Calculated properties

double perovskite CoMnO6Sm2 by r²SCAN+U -> cell volume per atom 11 Å^3/atom